DFT results

We ran transition-state theory on r2SCAN+rVV10 on the reaction SiH2Cl2(g) → SiH2Cl* + Cl* (dissociative adsorption; the two halves go to the two atoms of one dimer) at whichever two nearby dimer atoms give the lowest path (bare Si and bare Si) on clean Si(001)-2×1, strained by +1.5% in its plane (2.44 nm² cell) (remark: this method missed its lab check on barriers; a barrierless path may exist) and found that its log10 of the rate constant of crossing the barrier in s⁻¹ (from the adsorbed state, 800 °C) is 11.3 and its log10 of the rate constant of crossing the barrier in s⁻¹ (from the adsorbed state, 1000 °C) is 11.4.